Computed values

monoclinic zirconia (P2₁/c), Si(Zr)–V(O) center, defect charge 0, O site with CN = 3, C1 point symmetry by r²SCAN => average Si–O bond length over 2 bonds to the defect Si 1.709 Å, net spin magnetic moment 0 μB